- Cs4KF5 (space group R-3m): PBEsol PBEsol (∂P/∂T)_V at 300 K 3.13 MPa/K
- CoNiBe2 (space group Fm-3m): PBEsol PBEsol (∂P/∂T)_V at 300 K 5.68 MPa/K
- β-TaON (space group P21/c): PBEsol PBEsol (∂P/∂T)_V at 300 K 3.62 MPa/K
- Cs6HgBiF2 (space group Fm-3m): PBEsol PBEsol (∂P/∂T)_V at 300 K 1.70 MPa/K
- EuRhH3 (space group Pm-3m): PBEsol PBEsol (∂P/∂T)_V at 300 K 2.86 MPa/K
- LaPO4 (space group P6222): PBEsol PBEsol (∂P/∂T)_V at 300 K 1.15 MPa/K
- BaBe3O4 (space group P-62c): PBEsol PBEsol (∂P/∂T)_V at 300 K 2.82 MPa/K
- MgB2O4 (space group Ama2): PBEsol PBEsol (∂P/∂T)_V at 300 K 2.71 MPa/K
- CaLu2O4 (space group Fd-3m): PBEsol PBEsol (∂P/∂T)_V at 300 K 2.51 MPa/K
- Ta2CAs (space group P63/mmc): PBEsol PBEsol (∂P/∂T)_V at 300 K 4.01 MPa/K
- RhNbO4 (space group Imma): PBEsol PBEsol (∂P/∂T)_V at 300 K 1.73 MPa/K
- cinnabar-type HgTe: PBEsol PBEsol (∂P/∂T)_V at 300 K 2.14 MPa/K
- GdTa2BeB5 (space group P63/mmc): PBEsol PBEsol (∂P/∂T)_V at 300 K 3.82 MPa/K